DFT results

A Ga atom (with a share of the trapped electrons; neighbours O at 1.86, 1.87 and 1.95 Å; nearest metal Zn at 2.64 Å; 1.52 Å from the defect) at an O vacancy (charge 0; the missing O was bonded to 1 In, 2 Ga and 1 Zn; nearest metals Ga at 1.5 Å, Zn at 1.7 Å, Ga at 2.4 Å, In at 2.5 Å and In at 3.5 Å) in amorphous InGaZnO$_4$ quenched at 270 K/ps was studied in r²SCAN (remark: not checked against measurements; a learned potential made the glass; with the core hole its sign may differ), where its initial-state Ga 1s binding-energy shift (relative to its element's mean in the defect-free film) equals -0.10 eV and its initial-state Ga 1s binding-energy shift (relative to the same atom without the defect) equals -0.22 eV.